Task: estimate the MACE-MPA-0 (machine-learned potential) result for antiperovskite La3InN.
Answer: shear modulus (Hill average) 32.80 GPa, Young's modulus (Hill average) 83.87 GPa, elastic constant C11 105.4 GPa, elastic constant C12 42.03 GPa, elastic constant C44 33.57 GPa and Poisson's ratio (Hill average) 0.279